Calculated properties

When gaseous SbCl3(PH3) is calculated with PBE0-D3(BJ), the shortest center-to-ligand Sb-Cl distance is 2.346 angstrom, the largest Sb-Cl separation between central Sb and a ligand Cl is 2.357 angstrom, the Sb-P internuclear separation (center-ligand) is 3.310 angstrom, the IAO atomic charge at the Sb centre is 1.06 e and the Q$_{Bader}$ of the central Sb is 1.60 e.